Calculated properties

Crystal & Space group & Theory & Remark & Highest-frequency Γ mode without LO–TO splitting [1/cm] \\
\hline
palladium diantimonide (PdSb2) & Pnnm & PBEsol & without LO-TO splitting & 207 \\
Na2Ag2Al & Immm & HSE06 & without LO-TO splitting & 288 \\